First-principles data

HfSiO4 (I41/amd), F on O's site next to P on Si's site / DFT (r2SCAN) (remark: the host may rearrange around F_O(-1); some electrons of P_Si(-3) may be the host's own) / association energy (positive if bound) for F_O (q = -1) + P_Si (q = -3) → (F_O-P_Si) (q = -4): 1.64 eV
Ti5CaO11 (Pnma), V_O (q = 0) center, 4c site (0.42, 0.25, 0.5), under O-rich conditions / DFT (r2SCAN) / ΔEf: 4.76 eV
(-111) C11H11NO5Zn surface (P-1), outermost layer 3 H, subsurface OH3, from the bulk band edges / r2SCAN+rVV10 / VBM depth below vacuum: 6.24 eV
β-Si3N4, V_N–V_Si center / DFT (r2SCAN) / metastable (-/2-) level relative to the valence band maximum: 1.40 eV / metastable (2-/3-) level relative to the valence band maximum: 1.92 eV
Ba2MgB2O6 (R-3m), V_Ba center / r2SCAN with HSE06 band edges (remark: further charges may be stable) / number of unpaired spins in charge state -1: 1 / number of unpaired spins in charge state -2: 0.00
C10Cl8 (P21/c), Cl vacancy, site 4e at 0.25 0.57 0.26, in equilibrium with the phases into which the crystal would decompose / r2SCAN+rVV10 with HSE06 band edges / energy of defect formation with the Fermi level at the gap centre: 2.15 eV
YBO2Se (Cmc21), V_O center / DD-RSH-CAM / (0/-) level relative to the valence band maximum: 4.07 eV / (0/-) level's depth below the conduction band minimum: 0.25 eV
V2CaO6 (C2/m), Ni_V center / r2SCAN with HSE06 band edges / (-/2-) level relative to the valence band maximum: 3.65 eV / (-/2-) level's depth below the conduction band minimum: 0.86 eV
Ca0.892Mg0.108O (Fm-3m), substitutionally disordered alloy / DFT (r2SCAN) / alloy formation energy relative to the end members: 38.1 meV per atom / interaction parameter of mixing Ω_mix: 0.792 eV per shared site / mass per unit volume: 3.39 g/cc / volume expansion relative to Vegard's rule: 0.7 %
Ca3Al2As4 (C2/c), Si on Al's site, in the growth that favours it most / r2SCAN with HSE06 band edges / formation energy (charge +1, Fermi level at VBM): 0.07 eV / formation energy (charge 0, Fermi level at VBM): 1.41 eV / formation energy (charge -1, Fermi level at VBM): 2.81 eV
(0001) MnPSe3 surface (R-3), outermost layer 3 Se, subsurface P, from the bulk band edges / hybrid DFT (HSE06) / conduction band minimum below the vacuum level: 3.79 eV
AlCd2AgS4 (I-42m), V_Cd center, in the growth environment that most promotes this defect / r2SCAN with HSE06 band edges / energy of defect formation with the Fermi level at the gap centre: 1.71 eV
(110) B1 AgCl surface, outermost layer AgCl, subsurface AgCl / DFT (r2SCAN) / γ_surf: 0.30 J/m^2
(001) Cu3Y2Ca surface (P4/mmm), outermost layer half a layer of Ca, subsurface Cu / DFT (r2SCAN) / vacuum work function: 2.36 eV
Ag4K2S3 (C2/m), Sr_Ag center, Wyckoff 4i, at 0.48 0 0.87 in direct coordinates / r2SCAN with HSE06 band edges / (+/0) level relative to the valence band maximum: 0.86 eV / (+/0) level's depth below the conduction band minimum: 0.02 eV
zinc-blende CdTe (F-43m), Ga on Cd's site next to In on Cd's site / hybrid DFT (HSE06) / net spin moment at charge +2: 0 Bohr magnetons / net spin moment at charge 0: 0 Bohr magnetons